DFT results

step Rh(C8H12)* → Rh* + C8H12* on Rh(100), cod: 1,5-cyclooctadiene by harmonic transition-state theory on RPBE//rev-vdW-DF2 (remark: the path may rise further; only an estimate, as no saddle converged) => log10 of the forward rate constant in s⁻¹ at 200 °C -5.8, log10 of the forward rate constant in s⁻¹ at 300 °C -2.6, log10 of the forward rate constant in s⁻¹ at 400 °C -0.3, log₁₀(k_−1/s⁻¹), reverse step, per site with θ = 1 for each reacting adsorbate, T = 300 °C 6.3
reaction Ir(EtCp)(chd)* + O* → Ir(cyclo[CH2CHCHCHCHCH])(EtCp)* + OH* on Ir(211) precovered with 7.7 O per nm², 1.82 nm² cell, chd: 1,3-cyclohexadiene by harmonic transition-state theory on r2SCAN+rVV10//rev-vdW-DF2 (remark: the same calculation in rev-vdW-DF2 missed its lab check on clean surfaces' barriers; an adsorbate's ring lies on the surface, and has nearly left its metal; may be too fast, as any rise to the separated fragments isn't counted) => log10 of the forward rate constant in s⁻¹ at 200 °C, per site at unit coverages -5.1, log10 of the forward rate constant in s⁻¹ at 300 °C, per site at unit coverages -1.9, log10 of the forward rate constant in s⁻¹ at 400 °C, per site at unit coverages 0.3
the reaction Ru(Me-amd)2(CO)2* → Ru(CH3NC(CH3)NCH2)(Me-amd)(CO)2* + H* on Ru(0001) precovered with 23.9 B per nm², 1.59 nm² cell, Me-amd: N,N'-dimethylacetamidinate by harmonic transition-state theory on r2SCAN+rVV10//rev-vdW-DF2 (remark: the same calculation in rev-vdW-DF2 missed its lab check on clean surfaces' barriers; the surface itself rearranges; the saddle has no imaginary mode on a rigid slab; the search may have missed a lower arrangement of the layer; may be too fast, as any rise to the separated fragments isn't counted) => log10 of the forward rate constant in s⁻¹ at 200 °C 4.1, log10 of the forward rate constant in s⁻¹ at 300 °C 5.5, log10 of the forward rate constant in s⁻¹ at 400 °C 6.4
reaction Mo(CH2CHCH2)Cp(CO)2* → Mo(cyclo[CCHCHCHCH])(CH2CHCH2)(CO)2* + H* on Mo(110) precovered with 4.6 O per nm², periodic surface cell of 1.75 square nanometres by harmonic transition-state theory on RPBE//rev-vdW-DF2 (remark: the barrier may be too high, as the path starts above the reactants' lowest state; may be too fast, as any rise to the separated fragments isn't counted) => log10 of the forward rate constant in s⁻¹ at 200 °C -6.8, log10 of the forward rate constant in s⁻¹ at 300 °C -3.4, log10 of the forward rate constant in s⁻¹ at 400 °C -1.1
Al(CH3)2Cl* → Al(CH3)Cl* + CH3* on the (110) face of NiAl, Al/Ni-terminated, with 3.2 CH2CHCH2 nm⁻² preadsorbed, periodic surface cell of 0.94 square nanometres by harmonic transition-state theory on r2SCAN+rVV10//rev-vdW-DF2 (remark: the same calculation in rev-vdW-DF2 missed its lab check on clean surfaces' barriers; the barrier may be too high, as the path starts above the reactants' lowest state; the saddle has no imaginary mode on a rigid slab; may be too fast, as any rise to the separated fragments isn't counted) => log10 of the forward rate constant in s⁻¹ at 200 °C 4.8, log10 of the forward rate constant in s⁻¹ at 300 °C 6.1, log10 of the forward rate constant in s⁻¹ at 400 °C 7.0, log10 γ (reaction probability per gas-phase collision with the surface, no blocking by the layer, 300 °C) -1.1
Si2Cl6* → SiCl2SiCl3* + Cl* on the Si-terminated tetragonal MoSi2(112) surface with 3.2 N(CH3)2/nm² preadsorbed, periodic surface cell of 1.24 square nanometres by harmonic transition-state theory on optB88-vdW//rev-vdW-DF2 (remark: the same calculation in rev-vdW-DF2 missed its lab check on clean surfaces' barriers; the barrier may be too low, as DFT didn't follow the whole path; may be too fast, as any rise to the separated fragments isn't counted) => log10 of the forward rate constant in s⁻¹ at 200 °C 4.3, log10 of the forward rate constant in s⁻¹ at 300 °C 5.8, log10 of the forward rate constant in s⁻¹ at 400 °C 6.9, log10 γ (reaction probability per gas-phase collision with the surface, no blocking by the layer, 300 °C) -4.4
the reaction Cu(dmap)2* → Cu(CH3N(CH3)CH2CH(CH2)O)(dmap)* + H* on Al-terminated θ-CuAl2(001) precovered with 5.5 C2H5 per nm², 1.83 nm² cell, dmap: 1-dimethylamino-2-propoxide by harmonic transition-state theory on r2SCAN+rVV10//rev-vdW-DF2 (remark: the same calculation in rev-vdW-DF2 missed its lab check on clean surfaces' barriers; the surface itself rearranges; the layer rearranges into a higher form than its reference, and a lower one may exist; an adsorbed state may be short-lived; it may split as it lands; may be too fast, as any rise to the separated fragments isn't counted) => log10 of the forward rate constant in s⁻¹ at 200 °C -4.3, log10 of the forward rate constant in s⁻¹ at 300 °C -1.1, log10 of the forward rate constant in s⁻¹ at 400 °C 1.1
CH2C(C)C(C)CH2_ad → 2 CH2CC_ad on Al/Ru-terminated RuAl(110) by harmonic transition-state theory on rev-vdW-DF2 (remark: this method missed its lab check on barriers) => log10 of the forward rate constant in s⁻¹ at 200 °C 3.6, log10 of the forward rate constant in s⁻¹ at 300 °C 5.5, log10 of the forward rate constant in s⁻¹ at 400 °C 6.8, log₁₀(k_−1/s⁻¹), reverse step, per site with θ = 1 for each reacting adsorbate, T = 300 °C 8.2
adsorbed SiH3CH3 splitting into adsorbed CH3 and adsorbed SiH3 on the Si-terminated (111) facet of CoSi2, precovered with 6.3 CH2CHCH2 nm⁻², periodic surface cell of 1.12 square nanometres by harmonic transition-state theory on r2SCAN+rVV10//rev-vdW-DF2 (remark: the same calculation in rev-vdW-DF2 missed its lab check on clean surfaces' barriers; the surface itself rearranges; the barrier may be too high, as the path starts above the reactants' lowest state; a structure isn't fully relaxed; the layer rearranges into a higher form than its reference, and a lower one may exist; the search may have missed a lower arrangement of the layer; the barrier may be too low, as DFT didn't follow the whole path) => log10 of the forward rate constant in s⁻¹ at 200 °C -25.0, log10 of the forward rate constant in s⁻¹ at 300 °C -18.6, log10 of the forward rate constant in s⁻¹ at 400 °C -14.1
H transfer to the surface (SiH3N(CH3)2* → SiH2N(CH3)2* + H*) on the Si-terminated (112) slab of tetragonal WSi2 with a preadsorbed O layer of 12.9 atoms nm⁻², periodic surface cell of 1.24 square nanometres by harmonic transition-state theory on r2SCAN+rVV10//rev-vdW-DF2 (remark: the same calculation in rev-vdW-DF2 missed its lab check on clean surfaces' barriers; the surface itself rearranges; may include a further rebuilding of the surface; may be too fast, as any rise to the separated fragments isn't counted) => log10 of the forward rate constant in s⁻¹ at 200 °C -1.2, log10 of the forward rate constant in s⁻¹ at 300 °C 1.2, log10 of the forward rate constant in s⁻¹ at 400 °C 2.9
the reaction Ni(CH2CHCH2)(Cp)* → Ni(cyclo[CCHCHCHCH])(CH2CHCH2)* + H* on Ni/Si-terminated NiSi(111) precovered with 2.6 Si per nm², 1.16 nm² cell by harmonic transition-state theory on RPBE//rev-vdW-DF2 (remark: may be too fast, as any rise to the separated fragments isn't counted) => log10 of the forward rate constant in s⁻¹ at 200 °C -1.8, log10 of the forward rate constant in s⁻¹ at 300 °C 0.8, log10 of the forward rate constant in s⁻¹ at 400 °C 2.6, log10 of the reactive sticking probability at 300 °C -13.5